Simulation summary

crystal & case & theory & remark & result \\
\hline
amorphous InGaZnO4 of low density (5.24 g/cm³) & Ga atom (with a share of the trapped electrons; neighbours O at 1.85, 1.91 and 1.93 Å; nearest metal In at 2.60 Å; 2.54 Å from the defect) at interstitial H (charge -1; as a hydroxyl; nearest metals Ga at 2.5 Å, In at 2.6 Å, In at 2.8 Å, In at 2.8 Å and In at 3.1 Å) & DFT (r2SCAN) & such values missed their lab check; a learned potential made the glass; metals trap two of the electrons, and in HSE06 such forms are almost never as stable as charge +1 & quadrupole coupling C_Q of ⁷¹Ga -26.5 MHz; field-gradient asymmetry η 0.48 \\
amorphous InGaZnO_x (In/Ga/Zn molar ratio 1/3/2) & Ga atom (bonded to 4 O; 3.51 Å from the defect) at an O vacancy holding two H (charge +2; as one H on metal and a hydroxyl; the missing O was bonded to 2 In and 1 Ga; nearest metals Ga at 1.9 Å, In at 2.1 Å, In at 2.2 Å, Ga at 3.2 Å and Ga at 3.2 Å) & HSE06 on r2SCAN geometries & such values missed their lab check; a learned potential made the glass & quadrupole coupling C_Q of ⁷¹Ga 15.4 MHz \\
amorphous Ga2O3 & Ga atom (bonded to 5 O; 3.80 Å from the defect) at an O vacancy holding one H (charge -1; as H on metal; the missing O was bonded to 3 Ga; nearest metals Ga at 1.5 Å, Ga at 1.7 Å, Ga at 2.2 Å, Ga at 2.9 Å and Ga at 3.4 Å) & HSE06 on r2SCAN geometries & such values missed their lab check; a learned potential made the glass; metals trap two of the electrons, and in HSE06 such forms are almost never as stable as charge +1; includes a lasting rearrangement of the glass & quadrupole coupling C_Q of ⁷¹Ga 17.3 MHz \\